Simulation summary

We ran r2SCAN on HSE06 geometries on Al on Ti's site next to a vacancy of O in anatase TiO2 [I41/amd] (charge +2, spin 1/2, about C1 symmetry, nucleus: O with 3 Ti at 1.90 to 2.03 Å, 2.7 Å from the atom with the most spin) (remark: the defect's images may have set the spin's place; in a test radical the isotropic part was over 25% off the all-electron value) and found that its isotropic ¹⁷O HFCC is -12.2 MHz and its anisotropic ¹⁷O hyperfine coupling constant b (A∥ = a + 2b) is -9.41 MHz.

When cleavage along the (110) plane of indium phosphide [F-43m] (both surfaces In–P terminated, initial interplanar distance 2.09 Å at the cleavage plane) is calculated with r²SCAN, the number of broken bonds per unit area is 8.1 per nm² and the P-wave modulus perpendicular to the plane is 121 GPa.

When the reaction CH3* + H* → CH4(g) (recombinative desorption) at two bonded surface atoms (Al-CH3 and N-H) on otherwise clean GaN(10-10) (1.32 nm² cell) is calculated with r2SCAN+rVV10, the d(C–H) at the TS (bond formed) is 1.39 Å, the TS bond length of the Al–C bond that is cleaved is 2.12 Å, the TS bond length of the N–H bond that is cleaved is 1.44 Å and the minimum possible magnitude of the imaginary frequency at the saddle point is 1401 cm⁻¹.

We ran r²SCAN on W on Hf's site next to a vacancy of Hf in monoclinic HfO2 [P21/c] (in its lowest form at each charge) (remark: the supercell may bias an open shell's anisotropy; not checked against measurements) and found that its lowest principal value of the defect elastic dipole, q = -3, Fermi energy at the valence-band maximum (expansion positive) is -3.0 eV, its middle of the three eigenvalues of the elastic dipole P, charge state q = -3, Fermi level pinned at the VBM, P > 0 for expansion is -1.5 eV and its elastic dipole tensor, max. principal value (q = -3, E$_{F}$ at VBM, > 0 for expansion) is 12.5 eV.

We ran HSE06 on r2SCAN+rVV10 geometries on wz-Al$_{0.75}$Sc$_{0.25}$N:Zn,Si with 2.08% Zn and 2.08% Si as percentages of all cation sites (relaxed lattice parameters and positions (zero stress), one Al$_{34}$Sc$_{12}$SiZnN$_{48}$ SQS, no configurational averaging) (remark: this method missed its lab check) and found that its calculated band gap (counting any defect levels) is 4.60 eV.

When butylsilane adsorbed on amorphous Si$_{3}$N$_{4}$ surface with 4.3 NH$_{2}$ nm⁻² and 4.3 NH nm⁻² (A = 1.16 nm² per cell) is calculated with transition-state theory on HSE06-D3(BJ)//r2SCAN+rVV10 (remark: not checked against measurements; one patch of a glass that a learned potential made; the slab has a lower form), the k$_{B}$ T² d ln k$_{des}$/dT for molecular desorption at 250 °C is 0.70 eV, the log10 of the molecular desorption rate constant in s⁻¹ at 150 °C is 9.0, the log10 of the molecular desorption rate constant in s⁻¹ at 250 °C is 10.6, the log10 of the molecular desorption rate constant in s⁻¹ at 350 °C is 11.7 and the log10 of the molecular desorption rate constant in s⁻¹ at 450 °C is 12.4.

We ran r²SCAN on an O vacancy near the interface of SiO$_{2}$ on a Si$_{0.75}$Ge$_{0.25}$(001) layer strained to the Si lattice (0.1 Å into the amorphous SiO2 from interface 1, total charge 0, reaction: Si-Si + H2 → Si-H + H-Si) (remark: one path at one site in one model; only H's modes are counted; not checked against measurements) and found that its zero-point energy correction to the forward activation energy, with hydrogen is -0.017 eV, its ZPE correction to E$_{a}$,fwd with D in place of H is -0.012 eV, its zero-point energy correction to the reverse barrier for hydrogen is -0.098 eV, its ΔE$_{ZPE}$,rev (D) is -0.069 eV, its zero-point energy of the products minus that of the reactants, with hydrogen is 0.081 eV and its ZPE(final state) − ZPE(initial state), D isotope is 0.057 eV.

When the isolated neutral Mn–Se diatomic system (lowest-energy state found, with respect to the isolated atoms) is calculated with scalar-relativistic ωB97M-V (remark: not checked against measurements), the interatomic potential energy U(r) at r = 0.6 Å is 770.3 eV, the interatomic potential energy U(r) at r = 0.7 Å is 463.2 eV, the interatomic potential energy U(r) at r = 0.8 Å is 283.3 eV, the interatomic potential energy U(r) at r = 0.9 Å is 173.8 eV, the interatomic potential energy U(r) at r = 1 Å is 107.8 eV and the interatomic potential energy U(r) at r = 1.1 Å is 68.24 eV.

When one Ru-for-Si substitution 0.4 Å deep in TaSi$_{2}$(10-12) with Si termination is calculated with r2SCAN+rVV10 on rescaled rev-vdW-DF2 geometries (remark: the same calculation in rev-vdW-DF2 missed its lab check on pure metals), the E$_{sub}$ (Ru replacing Si, solid Ru and Si as references) is 1.49 eV and the E$_{seg}$ (vs. equivalent site 4.2 Å deep, negative when this site is preferred) is -0.27 eV.

When BaTiO3 [P4mm] (tetragonal perovskite structure, in tension along [100], other stresses relaxed) is calculated with r²SCAN (remark: not checked against measurements; in r2SCAN the structure is unstable, or nearly so, even before it's strained; earlier instabilities weren't tested), the engineering strain at the peak of the tensile stress–strain curve is 25 %.

When an O atom (bonded to 1 In, 1 Ga and 1 Zn at 1.82 to 2.24 Å) in amorphous InGaZnO$_{4}$ quenched at 270 K/ps (quenched structure 7, no defects) is calculated with r²SCAN (remark: such values missed their lab check; a learned potential made the glass), the C_Q(¹⁷O) is 5.64 MHz and the quadrupolar asymmetry is 0.23.

We ran rev-vdW-DF2 on HCOO* dissociation to HCO* + O* at the (110) surface of molybdenum (remark: this method missed its lab check) and found that its forward activation barrier from the adsorbed reactant is 0.23 eV.

When the deprotonation of [Cu(C$_{2}$HO$_{4}$)(H$_{2}$O)$_{2}$] in water to give [Cu(C$_{2}$O$_{4}$)(H$_{2}$O)]⁻, H$_{2}$O and H⁺ (ligand, in any protonation state: oxalate) is calculated with ωB97M-V/SMD//B3LYP-D4 with 12 explicit outer waters (remark: this method missed its lab check; the method's mean absolute error on like measurements is 1.6 log units), the pK_a at 25 °C is 2.5 and the standard Gibbs free energy of reaction at 25 °C is 14.1 kJ/mol.

When L21 Rh$_{2}$CuSn (after r2SCAN structural relaxation) is calculated with HSE06 + Boltzmann transport with a constant mean free path (remark: the same calculation in r2SCAN missed its lab check), the ordinary R$_{H}$ (295 K, B → 0) is 4.12 ×10⁻¹⁰ m³/C.

When the nonpolar orthorhombic Pbcn polymorph of HfO$_{2}$ in which Al occupies 12.5% and Ti occupies 6.25% of the metal sites while vacancies on 3.12% of the O sites maintain electroneutrality (relaxed lattice parameters and positions (zero stress), one Hf$_{26}$Al$_{4}$Ti$_{2}$O$_{62}$ SQS, no configurational averaging) is calculated with HSE06 on r2SCAN+rVV10 geometries (remark: not checked against measurements; the polar phase is strongly distorted), the E − E_Pca2_1 is -34.1 meV per formula unit.

We ran scalar-relativistic r2SCAN on the isolated neutral Cu–In diatomic system (spin-polarized (unrestricted), lowest state found) and found that its ⟨S²⟩ value at R = 0.3 Å is 0.00, its ⟨S²⟩ value at R = 0.35 Å is 0.00, its ⟨S²⟩ value at R = 0.4 Å is 0.00, its ⟨S²⟩ value at R = 0.45 Å is 2.01, its ⟨S²⟩ value at R = 0.5 Å is 2.01 and its ⟨S²⟩ value at R = 0.6 Å is 2.01.

We ran LAK on TiN(001)/a-Al$_{2}$O$_{3}$/TiN(001) stack with an interstitial H (within the electrode, d = 3.6 Å from interface 2, 8.6×10¹³ cm^-2) (remark: one site in one model; only its sign was checked against measurements) and found that its electron barrier shift (positive for an increase in effective work function) is 0.02 eV.

When gaseous [Li(NH2)]2 is calculated with PBE0-D3(BJ), the R(Li-N), central atom-ligand is 1.912 Å, the intrinsic atomic orbital charge on the central Li is 0.82 e, the q$_{Bader}$(Li), central atom is 0.89 e and the through-space distance between the two central atoms is 2.278 Å.

We ran r2SCAN+rVV10 on a surface O atom (bonded to 3 Ru, and to Mg of the adsorbate; 0.1 Å above the adsorbate-free surface's top heavy atom) beside intact adsorbed MgCp2 on (2×2)-O/Ru(0001) (0.25 ML, hcp hollow) (adsorbate coverage of 0.99 per nm²) (remark: partly dissociated, with a bond stretched by over 18%) and found that its O-Ru bond length (min) is 2.05 Å, its maximum O–Ru bond length is 2.07 Å and its substrate–adsorbate bond distance d(O–Mg) is 1.97 Å.

We ran PBE0-D3(BJ)//ωB97X-D3(BJ) on the gas-phase dissociative electron attachment e⁻ + Ta(NtBu)Cl3 → TaCl3⁻ + NtBu (remark: not checked against measurements; a ground state's spin is unsure) and found that its minimum energy thermochemically required for the reaction at 0 K is 4.76 eV.

We ran r2SCAN + a Boltzmann size-effect model on α-MoSi2 [I4/mmm] ((100) top surface, current in that plane and perpendicular to [010], single crystal with fully diffuse surfaces) (remark: not checked against measurements; its bulk resistivity comes from a calculation that missed its lab check) and found that its resistivity of a 5 nm wide square wire at 295 K is 33.0 μΩ-cm, its resistivity of a 10 nm wide square wire at 295 K is 24.8 μΩ-cm and its resistivity of a 20 nm wide square wire at 295 K is 19.4 μΩ-cm.

We ran RPBE//r2SCAN+rVV10 on the reaction O-H* + SnMe(NMe2)3 → O-SnMe(NMe2)2* + HNMe2 (first ligand exchange) on hydroxylated wurtzite ZnO(0001) (5.6 bridging OH nm⁻²) (A = 1.08 nm² per surface cell) (remark: not checked against measurements; the polar slab has an unscreened field) and found that its adsorption energy before reaction, E(adsorbed) − E(separated) is 0.40 eV, its E$_{rxn}$ (separated products vs. separated reactants) is -0.16 eV, its E$_{rxn}$ with the gaseous product still adsorbed, relative to the separated reactants is 0.24 eV and its energy cost of desorbing the gaseous product from the surface is -0.40 eV.

When H interstitial in amorphous In-Zn-O (In:Zn = 2:1) (average of all samples) is calculated with HSE06 (relaxed in HSE06) + transition-state theory with r2SCAN prefactors (remark: a learned potential made the glass; the activation energy is too high, to judge by measurements), the log₁₀(D / cm² s⁻¹) at 100 °C for E$_{F}$ = E$_{CBM}$, including trapping at q = -1 is -18.8, the log₁₀(D / cm² s⁻¹) at 200 °C for E$_{F}$ = E$_{CBM}$, including trapping at q = -1 is -15.1, the log₁₀(D / cm² s⁻¹) at 300 °C for E$_{F}$ = E$_{CBM}$, including trapping at q = -1 is -12.7 and the log₁₀(D / cm² s⁻¹) at 400 °C for E$_{F}$ = E$_{CBM}$, including trapping at q = -1 is -11.0.

We ran B2GP-PLYP-D3(BJ)//ωB97X-D3(BJ) on gaseous SiF4(NH3) (name: amminetetrafluorosilicon) (remark: not checked against measurements) and found that its vertical IE is 13.16 eV and its adiabatic ionisation potential (AIP) for forming the cation as weakly bound fragments is 9.97 eV.